{"formula": "Rb2MgGeTe4", "sg": "I-42m", "case": "+1.6% biaxial strain parallel to (100), zero out-of-plane strain", "xc": "r2SCAN", "lowest optical phonon at the zone centre (negative if imaginary) [cm⁻¹]": 45.29}
{"formula": "Cu2ZrTe3", "sg": "C2/m", "case": "under 2 GPa pressure", "xc": "HSE06", "volume [Å³ per atom]": 24.4}
{"formula": "Sc2Ru3Sn", "sg": "P-3m1", "xc": "r2SCAN-L", "remark": "doubtful: it includes the strain energy of another functional's geometry", "energy of formation [eV per atom]": -0.53}
{"formula": "Sc2N", "sg": "P63mc", "case": "under biaxial strain of +1.2% in the (11-20) plane", "xc": "r2SCAN", "strain normal to the (11-20) plane [%]": -0.530}
{"formula": "CsRb2Na3P2", "sg": "R-3m", "case": "cell parameters taken from CsRb2Na3As2", "xc": "HSE06", "calculated band gap [eV]": 0.74}
{"formula": "CaPbGa2O5", "sg": "Cm", "xc": "TM", "remark": "doubtful: the cell isn't fully relaxed", "energy of formation [eV per atom]": -2.00}
{"formula": "BS", "sg": "P-3m1", "case": "cell parameters taken from BSe", "xc": "rVV10", "lowest optical phonon at the zone centre (negative if imaginary) [cm⁻¹]": 195.8}
{"formula": "ordered Mg0.2Zn0.8O", "sg": "I4/m", "xc": "r2SCAN", "remark": "without LO-TO splitting", "top optical phonon [cm⁻¹]": 486}